Within r2SCAN+rVV10, monoclinic C12H16Cl3N8Ru [C2/c] is found to have an average net Bader charge per Ru atom of 1.41 e, an average net Bader charge per C atom of 0.63 e, an average net Bader charge per N atom of -1.32 e, an average net Bader charge per H atom of 0.22 e and an average net Bader charge per Cl atom of -0.64 e. Within r2SCAN+rVV10, orthorhombic Bi2Te3 [Pnma] is found to have an average net Bader charge per Bi atom of 0.77 e and an average net Bader charge per Te atom of -0.51 e.